DFT results

Cu2MoSe4 [P-42m], sheet, 2 layers by LDA => ionization potential 5.44 eV
TiSnS$_3$Se [Pm], two-dimensional (2D) nanosheet, thickness 1 layer by LDA (remark: doubtful) => ionization potential 6.15 eV
Li$_2$TlMnBr$_6$ [P$\bar{1}$], (100) surface, 15.6 Å thin film by HSEsol (remark: doubtful: the cells may differ in a second way, such as a distortion that only some of them made, so their differences needn't come from the stated change) => ionization potential 7.39 eV
AcFBrI [R3m], sheet, 2 layers by r²SCAN+D3(BJ)+SOC (remark: doubtful) => ionization potential 6.54 eV
ε-In$_2$S$_3$, (11$\bar{2}$0) surface, 9.9 Å thin film by PBEsol+D3(BJ) => ionization potential 6.07 eV
Li$_2$SnO$_3$ [Cmc2$_1$], (100) surface, 10.1 Å thin film by PBEsol => ionization potential 6.20 eV
UPO$_4$Cl [Cmcm], (001) surface, 3.5 Å thin film by HSE06 => ionization potential 7.19 eV
Cs2RuO2Cl4 [I4/mmm], (100) surface, 14.5 Å film by HISS+SOC => ionization potential 8.30 eV